{"formula": "HfZrCoAs(001)", "sg": "P21/m", "case": "film 14.0 angstroms in thickness", "xc": "HISS", "WF [eV]": 2.52}
{"formula": "Ag2GaS3(010)", "sg": "Cc", "case": "film 12.0 angstroms in thickness", "xc": "LDA", "WF [eV]": 6.07}
{"formula": "Pd2Ag5(001)", "sg": "C2/c", "case": "film 7.3 angstroms in thickness", "xc": "r2SCAN", "WF [eV]": 4.34}
{"formula": "Ti2ZnO(001)", "sg": "Cmcm", "case": "film 4.1 angstroms in thickness", "xc": "LDA", "WF [eV]": 3.76}